DFT results

vdW-DF-cx gives BaSrZn2O4 (Pmn21) (remark: doubtful: it includes the strain energy of another functional's geometry) an alloy formation enthalpy from the Pnma parent compounds SrZnO2 and BaZnO2 of 10.75 meV atom⁻¹.